crystal & system & method & remark & reaction threshold energy from thermochemistry at 0 K [eV] \\
\hline
reaction SnClBr(g) + e⁻ → SnBr⁺(g) + Cl(g) + 2e⁻ & - & ωB97M-V//ωB97X-D3(BJ) & not checked against measurements & 10.97 \\
reaction Se(CF3)Cl(g) + e⁻ → SeCl(g) + CF3⁺(g) + 2e⁻ & - & PBE0-D3(BJ)//ωB97X-D3(BJ) & not checked against measurements & 11.49 \\
appearance of H⁺ from gaseous HN3 under electron impact (co-products: NNN + 2 e⁻) & parent molecule: hydrazoic acid & B2GP-PLYP-D3(BJ)//ωB97X-D3(BJ) & this method's mean absolute error is over its lab check's limit & 17.41 \\
reaction HCOOH(g) + e⁻ → HCO⁺(g) + OH(g) + 2e⁻ & parent molecule: formic acid & PBE0-D3(BJ)//ωB97X-D3(BJ) & - & 13.03 \\
the gas-phase dissociative electron attachment e⁻ + CFCl2Br → CFCl2⁻ + Br & - & ωB97M-V//ωB97X-D3(BJ) & not checked against measurements & 0.42 \\
reaction IrOI2(g) + e⁻ → IrOI⁺(g) + I(g) + 2e⁻ & - & ωB97M-V//ωB97X-D3(BJ) & not checked against measurements; includes a large, rough spin-orbit shift; a ground state's spin is unsure; spin-contaminated & 11.48 \\
gas-phase ion-pair dissociation e⁻ + SnH2Cl2 → SnH2Cl⁺ + Cl⁻ + e⁻ & - & B2GP-PLYP-D3(BJ)//ωB97X-D3(BJ) & not checked against measurements & 8.16 \\
Cl atom elimination from MoCl(NH2) upon gas-phase electron capture to leave the Mo(NH2)⁻ anion & - & B2GP-PLYP-D3(BJ)//ωB97X-D3(BJ) & not checked against measurements & 3.98 \\
gas-phase dissociative ionization e⁻ + BBr3(OMe2) → BBr3⁺ + Me2O + 2 e⁻ & - & r²SCAN-D4//ωB97X-D3(BJ) & not checked against measurements & 10.63 \\
gas-phase ion-pair formation e⁻ + butyrolactone → C4H5O2⁺ (SMILES O=C1[CH]CCO1) (rearranged) + H⁻ + e⁻ & parent molecule: γ-butyrolactone & B2GP-PLYP-D3(BJ)//ωB97X-D3(BJ) & not checked against measurements & 11.92 \\
gas-phase dissociative ionization e⁻ + InMe3(CO) → InMe3⁺ + CO + 2 e⁻ & - & ωB97M-V//ωB97X-D3(BJ) & not checked against measurements & 8.23 \\
dissociative electron attachment to gas-phase Zr(OH)2 forming OH⁻ and Zr(OH) & - & B2GP-PLYP-D3(BJ)//ωB97X-D3(BJ) & not checked against measurements; a ground state's spin is unsure; spin-contaminated & 3.74 \\
MoCl(CO)3⁻ formation through loss of neutral CO in DEA to gaseous MoCl(CO)4 & - & B2GP-PLYP-D3(BJ)//ωB97X-D3(BJ) & not checked against measurements & -2.61 \\
gas-phase dissociative ionization e⁻ + SnF4(thf) → SnF3(thf) + F⁺ + 2 e⁻ & thf: tetrahydrofuran & PBE0-D3(BJ)//ωB97X-D3(BJ) & not checked against measurements & 22.06 \\
dissociative electron attachment to gas-phase HCO yielding O⁻ and CH & - & B2GP-PLYP-D3(BJ)//ωB97X-D3(BJ) & not checked against measurements & 6.87 \\
gas-phase ion-pair dissociation e⁻ + AlCl2 → AlCl⁺ + Cl⁻ + e⁻ & - & r²SCAN-D4//ωB97X-D3(BJ) & not checked against measurements & 8.74 \\
gas-phase ion-pair formation e⁻ + Mo(NtBu)F2 → MoF2⁻ + NtBu⁺ (rearranged) + e⁻ & - & PBE0-D3(BJ)//ωB97X-D3(BJ) & not checked against measurements; a ground state's spin is unsure & 9.31 \\
the gas-phase ion-pair formation e⁻ + Ta(NEtMe)3 → Ta(NEtMe)2⁺ (rearranged) + NEtMe⁻ + e⁻ & - & PBE0-D3(BJ)//ωB97X-D3(BJ) & not checked against measurements; a ground state's spin is unsure & 8.37 \\
the gas-phase ion-pair formation e⁻ + SeCl(OiPr) → SeCl⁻ + OiPr⁺ (rearranged) + e⁻ & - & PBE0-D3(BJ)//ωB97X-D3(BJ) & not checked against measurements & 5.61 \\
appearance of H⁺ from gaseous SiH(OH) under electron impact (co-products: Si(OH) + 2 e⁻) & - & r²SCAN-D4//ωB97X-D3(BJ) & not checked against measurements & 16.61 \\
ion-pair production in the gas phase (e + MnI(CO) → CO⁺ + MnI⁻ + e) & - & CCSD(T)//ωB97X-D3(BJ) & not checked against measurements; spin-contaminated & 12.80 \\
gas-phase dissociative electron attachment e⁻ + Nb(O)Me → NbMe⁻ + O & - & B2GP-PLYP-D3(BJ)//ωB97X-D3(BJ) & not checked against measurements; a ground state's spin is unsure; spin-contaminated & 7.22 \\
gas-phase ion-pair formation e⁻ + Zn(SiMe3) → Zn⁺ + SiMe3⁻ + e⁻ & - & B2GP-PLYP-D3(BJ)//ωB97X-D3(BJ) & not checked against measurements & 9.10 \\
H atom elimination from RuH(PF3)4 upon gas-phase electron capture to leave the Ru(PF3)4⁻ anion & - & r²SCAN-D4//ωB97X-D3(BJ) & not checked against measurements & -0.17 \\